Y3NiZn3 in Imm2, #44 / r²SCAN / density of states at the Fermi level: 0.78 per eV per atom